We ran DD-r2SCAN + one-dimensional multiphonon theory with HSE06 coupling on N on O's site next to N on O's site in monoclinic HfO2 in P21/c (on the O site with 3 Hf neighbours at a mean 2.08 Å and the O site with 3 Hf neighbours at a mean 2.08 Å, net spin 1 μB at charge +3 and 2 μB at charge +2, in a metastable form at charge +2) (remark: it has rearranged away from the named sites; the host also self-traps holes; the repulsion is overstated; depends on where the coupling is taken; such values missed their lab check badly, and real capture can be far faster) and found that its σ_p(T = 300 K) for direct multiphonon capture of a hole at a defect of charge +2 is 1.6e-22 cm².